crystal & symmetry & case & theory & remark & result \\
\hline
VSi2 & P6222 & free-standing 1.13 nm thick (10-10) film, 17 atomic layers, both faces Si-terminated and cut 0.64 Å above the next Si layer & r²SCAN & magnetic here, unlike the bulk, perhaps spuriously; functionals differ widely on its moments & highest atom-resolved magnetic moment 0.45 μB; algebraically smallest magnetic moment on any atom (largest moment defined as positive) -0.02 μB; sum of local magnetic moments per 26-atom cell 2.36 μB \\
amorphous In-Ga-Zn-O (In:Ga:Zn = 3:2:1) & - & In atom (bonded to 6 O; to 7 O without the defect; 3.73 Å from the defect) at an O vacancy holding one H (charge -1; as H on metal; the missing O was bonded to 1 In, 2 Ga and 1 Zn; nearest metals Ga at 1.8 Å, Ga at 2.2 Å, In at 2.5 Å, Ga at 3.0 Å and Zn at 3.2 Å) & r²SCAN & not checked against measurements; a learned potential made the glass; it may ionize in a larger cell; metals trap two of the electrons, and in HSE06 such forms are almost never as stable as charge +1; includes a lasting rearrangement of the glass; without the cell's charged background, about 0.2 eV higher per unit of positive charge; with the core hole its sign may differ & initial-state In 1s core-level binding energy shift relative to the In average in the defect-free film 0.01 eV; In 1s binding energy shift without final-state effects, relative to the same atom in the absence of the defect -0.25 eV \\
the gas-phase protolysis Ta(OH)3Cl2 + H2O → Ta(OH)4Cl + HCl & - & - & PW6B95-D3(BJ)//ωB97X-D3(BJ) & the same calculation in ωB97M-V missed its lab check on transition metals' reaction enthalpies & molar reaction enthalpy ΔrH at T = 298 K 12.9 kJ mol⁻¹ \\
amorphous In-Ga-Zn-O (In:Ga:Zn = 1:1:2) & - & O atom (bonded to 1 Ga and 2 Zn; 4.00 Å from the defect) at an O vacancy holding two H (charge 0; as two H on metals; the missing O was bonded to 1 Ga and 2 Zn; nearest metals Ga at 1.9 Å, Zn at 1.9 Å, Zn at 2.1 Å, Zn at 3.1 Å and Ga at 3.3 Å) & r²SCAN & such values missed their lab check; a learned potential made the glass & C_Q(¹⁷O) 4.03 MHz; electric-field-gradient (EFG) asymmetry η 0.14 \\
In2O3 (Ia-3) with Y on 1.56% of the In sites (4.8×10²⁰ cm⁻³) & - & periodic array of neutral dopants, site beside 6 O, at the undoped r2SCAN lattice, site symmetry 2, no spin-orbit coupling & LAK on r2SCAN geometries & not checked against measurements; another form is close in energy, and other methods may prefer it & VBM shift upon doping, with host-core alignment -0.007 eV; retained spectral weight at the valence band maximum (VBM) 98 %; Y share of the VB edge 0.0 %; EC(doped) − EC(undoped) with the host cores aligned 0.048 eV; remaining spectral weight at the bottom of the conduction band 98 %; percentage contribution of yttrium to the conduction band minimum (CBM) 0.3 % \\
Al(CH3)2ClI on Al/Cu-terminated θ-CuAl2(101) & - & - & rev-vdW-DF2 & - & shortest Cl-Al distance (adsorbate Cl, surface Al) 2.45 Å; shortest I-Al distance (adsorbate I, surface Al) 2.80 Å; shortest I-Cu distance (adsorbate I, surface Cu) 2.95 Å; Al–C bond length in the adsorbate 1.95 Å; Al–Cl bond length in the adsorbate 2.30 Å; Al–I bond length in the adsorbate 2.79 Å \\
amorphous In-Ga-Zn-O (In:Ga:Zn = 10:1:1) & - & O atom (neighbours Zn at 1.93 Å (which has 3 O), In at 2.03 Å (5 O), In at 2.11 Å (5 O); 3.52 Å from the defect) at an O vacancy holding one H (charge +1; as H on metal; the missing O was bonded to 3 In and 1 Zn; nearest metals In at 2.2 Å, In at 2.3 Å, Zn at 2.7 Å, In at 2.7 Å and Zn at 3.6 Å) & r2SCAN ΔSCF & not checked against measurements; a learned potential made the glass; without the cell's charged background, about 0.2 eV higher per unit of positive charge & O 1s core-level shift (CLS) from the mean O binding energy in the pristine film 0.28 eV \\
C & Fd-3m & Zn on C's site, net spin 2 μB at charge 0 and 1 μB at charge -1 & HSE06 & the spin is unsure; such values missed their lab check & lattice relaxation energy in charge state 0, starting from the relaxed structure of charge state -1 0.16 eV; Huang–Rhys factor in charge state 0, starting from the geometry of charge state -1 2.5; energy of the effective phonon mode at charge 0, 1D configuration coordinate for the 0/-1 transition 64 meV; lattice relaxation energy in charge state -1, starting from the relaxed structure of charge state 0 0.15 eV; Huang–Rhys factor in charge state -1, starting from the geometry of charge state 0 2.3; energy of the effective phonon mode at charge -1, 1D configuration coordinate for the 0/-1 transition 66 meV \\
gaseous P(NH2)(NHtBu)2 & - & name: aminobis(tert-butylamino)phosphine & G0W0@ωB97X-D3(BJ)//ωB97X-D3(BJ) & - & binding energy of occupied level 1, counted from the highest, with levels of like energy grouped 8.1 eV; binding energy of occupied level 2, counted from the highest, with levels of like energy grouped 8.6 eV; binding energy of occupied level 3, counted from the highest, with levels of like energy grouped 9.4 eV; binding energy of occupied level 4, counted from the highest, with levels of like energy grouped 11.1 eV; binding energy of occupied level 5, counted from the highest, with levels of like energy grouped 11.6 eV; binding energy of occupied level 6, counted from the highest, with levels of like energy grouped 12.0 eV \\
amorphous In-Zn-O with In:Zn = 2:1 & - & Zn atom (bonded to 4 O; 3.39 Å from the defect) at an O vacancy holding two H (charge +2; as one H on metal and a hydroxyl; the missing O was bonded to 4 In; nearest metals In at 1.9 Å, In at 2.0 Å, In at 2.4 Å, In at 2.6 Å and In at 3.3 Å) & HSE06 on r2SCAN geometries & such values missed their lab check; a learned potential made the glass; includes a lasting rearrangement of the glass & ⁶⁷Zn C_Q 15.4 MHz \\
amorphous In-Ga-Zn-O (In:Ga:Zn = 2:3:1) & - & O atom (bonded to 3 Ga at 1.85 to 1.94 Å), defect-free, melt-quenched sample 8 & HSE06 on r2SCAN geometries & such values missed their lab check; a learned potential made the glass & C_Q(¹⁷O) 4.24 MHz \\
CuAu-ordered AlGaAs2 & P-4m2 & interstitial boron atom (B_i), alloy with an ordered atomic arrangement & r²SCAN & - & B–As nearest-neighbour bond length for charge 0 1.88 Å \\
beta-Ga2O3 & C2/m & Li on Ga's site next to a vacancy of O, on the Ga site with 4 O neighbours at a mean 1.84 Å and the O site with 3 Ga neighbours at a mean 1.91 Å, net spin 2 μB at charge +2 and 1 μB at charge +1 & DD-r2SCAN & - & E(1+/2+) - E_VBM 1.42 eV; E_CBM - E(1+/2+) 4.12 eV \\
InP & - & substitutional silver on the indium site (Ag_In), overall spin moment 2 μB when the defect charge is 0, 1 μB when it is -1 & DD-r2SCAN & - & E(1-/0) - E_VBM 0.40 eV; E_CBM - E(1-/0) 1.08 eV \\
rearranged form of bare C54-TiSi2(001), after adsorbing 11.5 Br per nm² & - & reaction 1/2 Br2(g) → Br(surface), 1.57 nm² cell & rev-vdW-DF2//r2SCAN+rVV10 & not checked against measurements; a rebuilt layer, which a real surface needn't reach & cumulative average reaction energy up to this coverage, starting from zero -1.69 eV; average ΔE of reaction over the coverage range from 7.7 per nm² to the present coverage -1.08 eV \\
the gas-phase protolysis Cu(dmap)2 + N2H4 → Cu(NH2NH)(dmap) + Hdmap & - & Hdmap: 1-dimethylamino-2-propanol, dmap: 1-dimethylamino-2-propoxide & ωB97X-D3(BJ) & - & entropy of activation at 298 K with respect to the free reactants (doublet channel, 1 bar standard state) -180.0 J/(mol K); change in zero-point energy on going from the free reactants to the doublet transition state -4.5 kJ mol⁻¹ \\
Al2MgO4 spinel & - & substitutional vanadium on the magnesium site & r2SCAN with HSE06 band edges & less sure for a partly filled d or f shell; an unsure finite-size correction; the host's gap may be too narrow; this method missed its lab check & E(2+/3+) - E_VBM 1.75 eV; E_CBM - E(2+/3+) 5.43 eV \\
amorphous InGaZnO4 surface carrying 6.9 × 10¹⁴ OH/cm² & - & band of the Ga-O stretch of O bonded to Ga and Si (mixed with the antisymmetric Si-O stretch of O bonded to Ga and Si; the higher in wavenumber of 2 such; one mode per cell) at the reacting site after the step O-H* + O-SiMe2(NMe2)* → (O)2SiMe2* + HNMe2 (earlier: SiMe2(NMe2)2 binds at O-H and loses NMe2 as HNMe2), in-plane cell area of 1.2 nm² & PBEsol & such values missed their lab check in r2SCAN+rVV10; one small patch, and a learned potential made the glass; the product may have lower forms & harmonic wavenumber 552 cm^-1 \\
wet-etch step in which HCl in water breaks the In-O bond of the In2O3 cluster model In(OH)2(H2O)-OIn(OH)2(H2O) & - & extra explicit H2O: 3, etchant: 1 mol/L, preassociated, pathway: metal binds incoming ligand first & ωB97M-V/SMD//B3LYP-D4 & this method missed its lab check; includes the metal's uptake of water; the metal may hold too few waters; forms with a further bridge, which can be much lower, were left out & ΔG(separated reactants → reactant complex) at 25 °C -110.5 kJ mol⁻¹; Gibbs energy of activation Δ‡G for TS1 measured from the isolated reactants (formation of the In-Cl bond, 25 °C) -92.0 kJ mol⁻¹; Gibbs free energy change from the separated reactants to the bond-intact intermediate bearing a new non-water ligand on the metal center at 25 °C -124.2 kJ mol⁻¹; Gibbs energy of the In–O cleavage transition state (TS2) at 25 °C measured from the reactants at infinite separation -89.7 kJ mol⁻¹; ΔG(separated reactants → product complex) at 25 °C -97.8 kJ mol⁻¹ \\
orthorhombic antipolar HfO2 (space group No. 61, Pbca) containing scandium on 6.25% of its cation sites and charge-balancing oxygen vacancies on 1.56% of its O sites & - & in-plane lattice fixed to the polar phase's (111) plane at -1% biaxial strain, most stable orientation of this phase, one Hf30Sc2O63 special quasirandom structure & r2SCAN+rVV10 & - & volume/cation 32.67 Å³; mean in-plane stress (tensile positive) -2.8 GPa \\
gas-phase abstraction pathway from W(CH3)6 + O to W(CH2)(CH3)5 + OH & - & - & ωB97X-D3(BJ) & - & distance between the C and H atoms of the reacting bond in the first reactant 1.10 Å; Mayer bond order of the first reactant's reacting carbon–hydrogen bond 0.94; q(W) (Hirshfeld, reactant 1) 0.64 e; q(C) at the reaction center of reactant 1 (Hirshfeld) -0.24 e \\
bare m-ZrO2(-111) surface & - & ordered monolayer of the sulfonic acid C4H10O3S (R-SO3H → RSO3* + H*, R = butyl, H* on a surface anion) & BEEF-vdW on rev-vdW-DF2 geometries & this kind of calculation missed its lab check & molecular surface concentration (2.25 or 4.51, whichever has the lower energy per molecule) 2.25 molecules/nm² \\
SiO2(101) (α-cristobalite) with a surface hydroxyl density of 4.9 nm⁻² in the form of single silanols & - & etch step (*O)2SiF2 + HF(g) + NH3(g) → (*O)SiF3 + *OH + NH3(g) (HF breaking the Si-O back bond, with NH3 as the proton's relay; once the site has reacted with 1 HF), surface area of 1.63 nm² per cell & transition-state theory on ωB97M-V//r2SCAN+rVV10 & r2SCAN+rVV10 missed its lab check on barriers; a higher saddle may lie on the way; the products lie above the transition state & base-10 logarithm of the forward rate constant in s⁻¹ at 25 °C, with the adsorbed state as the initial state 4.5; base-10 logarithm of the forward rate constant in s⁻¹ at 250 °C, with the adsorbed state as the initial state 8.2; base-10 logarithm of the forward rate constant in s⁻¹ at 600 °C, with the adsorbed state as the initial state 10.3 \\
first transition state in the aqueous cleavage of the Ge-Ge bond of Ge(GeH3)(OH)F-GeH3 (a cluster model of germanium) by water & - & 3 further explicit waters, in pure water, associative path; at this point: Ge-O forms and 2 H transfers & ωB97M-V/SMD//B3LYP-D4 & - & Wiberg index of the scissile Ge–Ge bond to the leaving group 0.93; IAO partial charge of the central Ge 0.97 e; IAO charge on the leaving Ge 0.24 e; WBI(Ge–O, forming) 0.50 \\
dissociation of adsorbed HF into F* and H* on Ru(0001) at a F precoverage of 11.8 nm⁻² & - & in-plane cell area 1.02 nm² & RPBE//rev-vdW-DF2 & it binds differently on the clean surface & change in transition-state energy from the clean surface, with both energies relative to the gas 1.09 eV \\
hexagonal La2O3 & P-3m1 & germanium–fluorine defect pair (Ge_La–F_O), charge +1, spin 1/2, on the O site with 6 La at a mean 2.73 Å, about Cs symmetry, nucleus: F with 5 La at 2.54 to 2.91 Å, part of the defect, 3.3 Å from the atom with the most spin & PBEsol on HSE06 geometries & this charge is never the stable one & ∫(ρ↑ − ρ↓) dV over the atom's Voronoi cell 0.015 electrons \\
a Si vacancy near the interface of SiO2 on 4H-SiC(11-20) & - & 6.8 Å into the 4H-SiC from interface 1, at a site bonded to 4 C & HSE06 & one site in one model; the defect moves or rebonds away from this site & net spin moment, q = +2 0.00 μB; smallest C-C interatomic distance across the vacant site (charge state +2) 1.51 Å \\
amorphous In-Ga-Zn-O (In:Ga:Zn = 1:3:2) & - & O atom (neighbours Ga at 1.82 Å (which has 4 O), Ga at 1.92 Å (4 O), Zn at 1.99 Å (4 O)), quenched structure 5, no defects, broadening of 1 eV, energy axis shifted so the ZnO peak matches experiment & r2SCAN with half a core hole & such values missed their lab check; a learned potential made the glass & O K-edge absorption onset at a cross section of 0.25 Mb 532.49 eV; O K-edge absorption centroid position in the 528–548 eV window 539.27 eV; location of the 1st of 3 maxima in the O K-edge absorption cross-section 534.5 eV; O K-edge XAS peak position (peak 2 of 3) 538.0 eV; energy of the 3rd of 3 absorption maxima at the oxygen K edge 541.3 eV \\
Mn substituting for Al at the coincidence interface of RuAl(110) with Ta-terminated WC-type TaN(0001) & - & one solute atom per 1.51 nm², matched at 6:10 surface cells, rotated by 24.7°, TaN strained by 1.6% and -0.5% & r²SCAN & not checked against measurements; an idealized interface, with no sites tried inside the TaN & impurity segregation energy at the most favourable site with respect to a substitutional lattice site in bulk RuAl (negative = exothermic) -0.08 eV \\
Al3InP4 & P-43m & interstitial nitrogen atom (N_i), alloy with an ordered atomic arrangement & DD-RSH-CAM & a lower state may be missing; a charge may not be stable; this method missed its lab check & E(1+/2+) - E_VBM 0.08 eV; E_CBM - E(1+/2+) 2.47 eV \\
pristine Rh(111) & - & ordered monolayer of the phosphonic acid C6H2F5O3P (R-PO(OH)2 → RPO3H* + ½ H2, R = pentafluorophenyl), areal density 2.68 nm⁻², 1-molecule supercell & BEEF-vdW on rev-vdW-DF2 geometries & this kind of calculation missed its lab check; such changes were mostly too negative & change in work function after coating (Δφ) -0.28 eV \\
ZnO & - & gallium–silver defect pair (Ga_Zn–Ag_Zn), charge +1, spin 1/2, about C1 symmetry, nucleus: O with 3 Zn at 1.93 to 1.99 Å and 1 Ag at 2.08 Å, 2.08 Å from the atom with the most spin & HSE06 & - & ¹⁷O hyperfine coupling (Axx + Ayy + Azz)/3 -21.4 MHz; anisotropic part b of the ¹⁷O hyperfine interaction (A∥ = a_iso + 2b) -23.8 MHz; quadrupolar coupling constant χ of oxygen-17 -1.87 MHz; EFG asymmetry (Vxx − Vyy)/Vzz 0.42; ∫(ρ↑ − ρ↓) dV over the atom's Voronoi cell 0.140 electrons; PAW-sphere s spin population of the atom 0.004 electrons \\